Calculated properties

| Formula | Symmetry | System | Functional | Remark | Highest optical phonon frequency at Γ [1/cm] |
|---|---|---|---|---|---|
| Mg2Zn2SnGeO8 | C2/m | - | r2SCAN | without LO-TO splitting | 686 |
| LaIr2GeSi | #107 | - | PET-OMat-S (machine-learned potential) | without LO-TO splitting | 362 |
| Ga6NP2As3 | #156 | - | PET-OMat-S (machine-learned potential) | without LO-TO splitting | 557 |
| C15 ZrCr2 | #227 | - | PBEsol | without LO-TO splitting | 348 |
| rhombohedral Ca3SiO5 | R3m | - | PBEsol | without LO-TO splitting | 945 |
| AlB2PAs2 | #44 | under 5 GPa | PBEsol | without LO-TO splitting | 746 |
| SrAu3Ga2 | P6/mmm | - | PBEsol | without LO-TO splitting | 196 |
| Be3Zn2O5 | #160 | - | MACE-MPA-0+D3(BJ) (machine-learned potential) | without LO-TO splitting | 976 |
| NaSr2LaSe4 | #10 | - | r2SCAN | without LO-TO splitting | 179 |
| Ni5Al3 | Im-3m | - | PBEsol | without LO-TO splitting | 383 |
| wurtzite magnesium telluride | #186 | uniaxial strain ε = -3% along [11-20] | r2SCAN | without LO-TO splitting | 270 |
| AgNb2B6 | #191 | - | PET-OMAD-S (machine-learned potential) | without LO-TO splitting | 860 |